Calculated properties

When Cu1 K1 S1 (Pnma) is calculated with HSE06, the computed least direct gap is 2.98 eV. We ran HSE06 on Nb1 Pb1 Rh1 (F-43m) and found that its computed least direct gap is 1.63 eV. We ran r2SCAN+rVV10 on Ag1 B1 O2 (I-42d) and found that its computed least direct gap is 2.09 eV. When Ag1 Br6 Cs2 Na1 (I4/mmm) is calculated with HSEsol, the computed least direct gap is 1.03 eV, the density is 4.31 g/cm³ and the energy above competing phases is 94 meV/atom.